With r2SCAN+rVV10, we obtain for polar orthorhombic (Pca21) HfO2 with Se on 6.25% of the anion sites (uniform P → −P switching, O through the cation planes via Pbcm, unstressed Hf<sub>32</sub>O<sub>60</sub>Se<sub>4</sub> cell) a mean travel of the anions relative to the cations of 0.525 Å and an effective charge of an anion over its travel of -2.07 e.
With one-shot HSE06 on r2SCAN+rVV10 orbitals and geometries, we obtain for a Pca2_1 HfO<sub>2</sub> (001) slab in vacuum (6 cation layers) (polar axis: c, cell area: 26 Å², H<sub>2</sub>O uptake: 3 per face per cell, face labels: as-cut polarization) (remark: the same calculation in r2SCAN+rVV10 missed its lab check; the film left that phase as it relaxed, and what it became depends on the search; rough, as the bare film leaves this phase) an energy change from the bare film (per H2O taken up, negative if favorable) of -0.892 eV.
With r2SCAN + spin-orbit coupling, we obtain for LuOsB<sub>2</sub> (Pnma) (at the r2SCAN equilibrium geometry, lattice constants ordered b < a < c) a mean Fermi velocity of 2.02 ×10⁵ m/s.
With HSE06, we obtain for an intralayer C interstitial in free-standing monolayer InSe (remark: the same atoms are lower as another defect; not checked against measurements) a binding energy of the free neutral atom to the sheet (positive if bound) of 2.91 eV.